Calculated properties

Formula  System  Functional  Remark  ⟨M–OH⟩ bond length for surface OH shared by 3 metal centers [angstrom]  Average Bader charge of surface OH bonded to 3 cations [e]  Average bond length d_avg between surface H2O and its 1 coordinating cation [angstrom]  net Bader charge averaged over surface H2O units each bonded to 1 metal ion [e]
freestanding (101)-oriented tetragonal Hf0.5Zr0.5O2 (P42/nmc) thin film with a thickness of 2 cation layers  indexed on a 3.6 × 3.6 × 5.2 Å cell, Hf and Zr in alternate planes, with 4 H2O taken up on each face per 45 Å² cell  r²SCAN+rVV10  not checked against measurements  2.37  -0.71  2.48  -0.02